- otherwise H-terminated Si(110), reaction SiH3Cl(g) → SiH3* + Cl* (dissociative adsorption) at two bonded surface atoms (bare Si and bare Si), A = 1.25 nm² per surface cell: transition-state theory on RPBE//r²SCAN+rVV10 (remark: r2SCAN+rVV10 missed its lab check on barriers) log10 of the rate in s⁻¹ per unoccupied site for gas-phase reactant at 1 Torr crossing the barrier at 400 °C -1.8, log10 of the rate in s⁻¹ per unoccupied site for gas-phase reactant at 1 Torr crossing the barrier at 600 °C -1.0, log10 of the rate in s⁻¹ per unoccupied site for gas-phase reactant at 1 Torr crossing the barrier at 800 °C -0.4, log10 of the rate in s⁻¹ per unoccupied site for gas-phase reactant at 1 Torr crossing the barrier at 1000 °C 0.0
- OH-terminated SiO2(101) (α-cristobalite, single silanols, 4.9 OH nm⁻²), etch step (*NH)(*O)2SiF + HF(g) → (*NH)(*O)SiF2 + *OH (HF breaking the Si-O back bond; NH in place of one of the site's O neighbours), simulation cell of 1.63 nm²: transition-state theory on r²SCAN+rVV10 (remark: this method missed its lab check on barriers) log10 of the forward rate per vacant site (s⁻¹) from the gas at a reactant partial pressure of 1 Torr and 250 °C -5.6, log10 of the forward rate per vacant site (s⁻¹) from the gas at a reactant partial pressure of 1 Torr and 600 °C -2.4, base-10 logarithm of the first-order rate constant in s⁻¹ for reaction of the adsorbed reactant at 25 °C -12.3, base-10 logarithm of the first-order rate constant in s⁻¹ for reaction of the adsorbed reactant at 250 °C -1.9, base-10 logarithm of the first-order rate constant in s⁻¹ for reaction of the adsorbed reactant at 600 °C 3.7
- Si0.5Ge0.5(100)-(2×1), with one H on each dimer atom, etch step (*Ge)2(*GeH)SiH + H2O(g) → (*Ge)(*GeH)SiH(OH) + *GeH (H2O breaking the Si-Ge back bond), at the Si that starts bonded to H at 1.49, Ge at 2.38, Ge at 2.39 and Ge at 2.45 Å, whose 2.39 Å bond breaks, 1.22 nm² cell: transition-state theory on RPBE//r²SCAN+rVV10 (remark: r2SCAN+rVV10 missed its lab check on barriers; one random arrangement of the alloy) log10 of the forward rate per vacant site (s⁻¹) from the gas at a reactant partial pressure of 1 Torr and 25 °C -23.6, log10 of the forward rate per vacant site (s⁻¹) from the gas at a reactant partial pressure of 1 Torr and 250 °C -12.5, log10 of the forward rate per vacant site (s⁻¹) from the gas at a reactant partial pressure of 1 Torr and 600 °C -6.5